DFT results

formula, system, theory, remark, result
surface reaction MoO2Cl2(a) → MoO2Cl(a) + Cl(a) on the Si termination of tetragonal MoSi2(112) in the presence of 4.8 preadsorbed Cl atoms per nm², 1.24 nm² cell, RPBE//rev-vdW-DF2, "the surface itself rearranges; the layer rearranges into a higher form than its reference, and a lower one may exist", "E_TS relative to the gas-phase reactant 1.28 eV; E_TS(covered) − E_TS(clean), both relative to the gas phase 2.48 eV"
aqueous cleavage of the Ga-N bond of [Ga(OH)3-NH2]⁻ (a cluster model of GaN in an alkali) by H2O2 (keeping its O-O bond), "3 further explicit waters, etchant at 1 mol/L, a path on which the metal first binds the new group", B3LYP-D4/C-PCM, "this method missed its lab check; the metal has fewer neighbors than in many solids, so may react far more easily than its film; the metal may hold too few waters; ωB97M-V's barriers on metals are below measured ones", free energy difference at 25 °C between the two points that fix the ωB97M-V barrier (upper minus lower) 21.7 kJ mol⁻¹